transition-state theory on rev-vdW-DF2//r²SCAN+rVV10 predicts that the reaction [C2H3O2]* + HfCl4 → Cl* + [C2H3O2]HfCl3 at a full inhibitor layer of acetic acid (bound by AcOH + OH* → C2H3O2* + H2O; 3.4 per nm²), less one molecule per cell, on amorphous SiO2 with 4.1 OH per nm² (1.45 nm² cell, gas at 10 Pa) (remark: not checked against measurements; one patch of a glass that a learned potential made; the slab has a lower form; with estimated vibrations) has a log10 of the site-normalized net reaction rate in s⁻¹ at 150 °C, with competing channels neglected of -5.4, a log10 of the site-normalized net reaction rate in s⁻¹ at 250 °C, with competing channels neglected of -4.5 and a log10 of the site-normalized net reaction rate in s⁻¹ at 350 °C, with competing channels neglected of -3.9. transition-state theory on rev-vdW-DF2//r²SCAN+rVV10 gives the reaction [C2H3O2]* + Ru(dmpd)2 → dmpd* + [C2H3O2]Ru(dmpd) (Ru(dmpd)2 = bis(2,4-dimethylpentadienyl)ruthenium) at a full inhibitor layer of acetic acid (bound by AcOH + NH2* → C2H3O2* + NH3; 4.3 per nm²) on a-Si3N4 slab terminated by NH2 (4.3 nm⁻²) and NH (4.3 nm⁻²) (supercell area 1.16 nm², p_gas = 10 Pa) (remark: not checked against measurements; from a constrained structure, not a true saddle; its edge-sharing tetrahedra may be unusually reactive; one patch of a glass that a learned potential made; the final products' energy is unknown; the slab has a lower form; with estimated vibrations) a log10 of the site-normalized net reaction rate in s⁻¹ at 150 °C, with competing channels neglected of -61.3, a log10 of the site-normalized net reaction rate in s⁻¹ at 250 °C, with competing channels neglected of -50.0 and a log10 of the site-normalized net reaction rate in s⁻¹ at 350 °C, with competing channels neglected of -42.3. transition-state theory on r²SCAN+rVV10 gives the reaction AlEt3 → AlEt2* + Et* (AlEt3 = triethylaluminium) at a full inhibitor layer of aniline (bound by aniline → C6H6N* + ½ H2; 2.0 per nm²), less one molecule per cell, on clean W(110) (supercell area 1.48 nm², p_gas = 10 Pa) (remark: not checked against measurements; an unconfirmed saddle; with estimated vibrations) a log10 of the site-normalized net reaction rate in s⁻¹ at 150 °C, with competing channels neglected of 4.4, a log10 of the site-normalized net reaction rate in s⁻¹ at 250 °C, with competing channels neglected of 4.3 and a log10 of the site-normalized net reaction rate in s⁻¹ at 350 °C, with competing channels neglected of 4.3. transition-state theory on ωB97M-V//r²SCAN+rVV10 predicts that the reaction [C6H5N]H* + AlMe2(OiPr) → [C6H5N]AlMe(OiPr)* + CH4 (AlMe2(OiPr) = isopropoxodimethylaluminium) at a full inhibitor layer of aniline (bound by aniline + OH* → C6H6N* + H2O; 4.5 per nm²), less one molecule per cell, on amorphous Al2O3 with 7.2 OH per nm² (1.11 nm² cell, gas at 10 Pa) (remark: not checked against measurements; one patch of a glass that a learned potential made; the slab has a lower form; with estimated vibrations) has a log10 of the site-normalized net reaction rate in s⁻¹ at 150 °C, with competing channels neglected of -6.4, a log10 of the site-normalized net reaction rate in s⁻¹ at 250 °C, with competing channels neglected of -6.3 and a log10 of the site-normalized net reaction rate in s⁻¹ at 350 °C, with competing channels neglected of -6.2. transition-state theory on r²SCAN+rVV10 predicts that the reaction C2F3O2* → CF3* + CO2 at a full inhibitor layer of CF3COOH (bound by CF3COOH → C2O2F3* + ½ H2; 6.3 per nm²) on bare Ru(0001) (1.57 nm² cell) (remark: this method missed its lab check on layers' densities and losses; faster ways of decomposing weren't searched; other bonds change too; the loss may only thin the layer; with estimated vibrations) has a log10 of the site-normalized net reaction rate in s⁻¹ at 150 °C, with competing channels neglected of -10.8, a log10 of the site-normalized net reaction rate in s⁻¹ at 250 °C, with competing channels neglected of -6.3, a log10 of the site-normalized net reaction rate in s⁻¹ at 350 °C, with competing channels neglected of -3.1 and a log10 of the site-normalized net reaction rate in s⁻¹ at 450 °C, with competing channels neglected of -0.9. transition-state theory on rev-vdW-DF2//r²SCAN+rVV10 gives the reaction Ru(dmbd)(CO)3 → Ru(dmbd)(CO)2* + CO* (Ru(dmbd)(CO)3 = tricarbonyl(2,3-dimethylbutadiene)ruthenium) at a full inhibitor layer of butanethiol (bound by BuSH → C4H9S* + ½ H2; 5.6 per nm²), less one molecule per cell, on TiN(100) (clean surface) (supercell area 1.78 nm², p_gas = 10 Pa) (remark: not checked against measurements; a spectator ligand has slipped on or left its metal; from a constrained structure, not a true saddle; its electronic state is in doubt; other bonds change too; the inhibitors move aside, over an unknown barrier; the product can fall back, so it assumes a further step that takes 1 s; the reference layer relaxed to a lower form; with estimated vibrations) a log10 of the site-normalized net reaction rate in s⁻¹ at 150 °C, with competing channels neglected of -44.9, a log10 of the site-normalized net reaction rate in s⁻¹ at 250 °C, with competing channels neglected of -39.5 and a log10 of the site-normalized net reaction rate in s⁻¹ at 350 °C, with competing channels neglected of -35.7. transition-state theory on ωB97M-V//r²SCAN+rVV10 gives the reaction Ru(tmm)(CO)3 → Ru(tmm)(CO)2* + CO (Ru(tmm)(CO)3 = tricarbonyl(trimethylenemethane)ruthenium) at a full inhibitor layer of trimethoxy(propyl)silane (bound by Si(nPr)(OMe)3 + H* → SiC5H13O2* + CH4O; 2.5 per nm²), less one molecule per cell, on amorphous HfO2 surface bearing 6.7 OH groups per nm² (supercell area 1.19 nm², p_gas = 10 Pa) (remark: not checked against measurements; one patch of a glass that a learned potential made; with estimated vibrations) a log10 of the site-normalized net reaction rate in s⁻¹ at 150 °C, with competing channels neglected of -12.9, a log10 of the site-normalized net reaction rate in s⁻¹ at 250 °C, with competing channels neglected of -10.5 and a log10 of the site-normalized net reaction rate in s⁻¹ at 350 °C, with competing channels neglected of -8.9. transition-state theory on optB88-vdW//r²SCAN+rVV10 gives the reaction Hf(NMe2)4 → C8H23HfN4* + H* (by C-H scission; Hf(NMe2)4 = tetrakis(dimethylamido)hafnium) at a full inhibitor layer of 1-hexyne (bound by BuCCH → C6H9* + ½ H2; 6.1 per nm²) on clean Cu(111) (supercell area 1.48 nm², p_gas = 10 Pa) (remark: not checked against measurements; a surface atom is drawn up, over an unknown barrier; from a constrained structure, not a true saddle; the final products' energy is unknown; with estimated vibrations) a log10 of the site-normalized net reaction rate in s⁻¹ at 150 °C, with competing channels neglected of -54.1, a log10 of the site-normalized net reaction rate in s⁻¹ at 250 °C, with competing channels neglected of -44.8 and a log10 of the site-normalized net reaction rate in s⁻¹ at 350 °C, with competing channels neglected of -38.5.